monoclinic HfO2 in P21/c, interstitial Hf, net spin 1 μB at charge +3 and 0 μB at charge +2
functional: DFT (r2SCAN)
remark: such values missed their lab check
relaxation energy (charge +3, from the geometry of charge +2): 0.79 eV
Huang Rhys factor (charge +3, from the geometry of charge +2): 26
effective phonon energy (charge +3, along the +3/+2 configuration coordinate): 23 meV
relaxation energy (charge +2, from the geometry of charge +3): 0.70 eV
Huang Rhys factor (charge +2, from the geometry of charge +3): 23
effective phonon energy (charge +2, along the +3/+2 configuration coordinate): 21 meV